Calculated properties

Ga2(HPO3)3 (P6_3/m, hexagonal) by DFT (r2SCAN) → strain at the best match to 4H-SiC(0001) that keeps its symmetry 22.5 %, smallest cell that fits 4H-SiC(0001) within 2% 221 Å², strain at the best simple match to 4H-SiC(0001) that keeps its symmetry 22.5 %, strain at the best simple match to 4H-SiC(0001) 22.5 %
PaC (Fm-3m) by DFT (r2SCAN) → strain at the best match to 4H-SiC(0001) that keeps its symmetry 1.2 %, smallest cell that fits 4H-SiC(0001) within 2% 33 Å², strain at the best simple match to 4H-SiC(0001) that keeps its symmetry 14.4 %, strain at the best simple match to 4H-SiC(0001) 14.4 %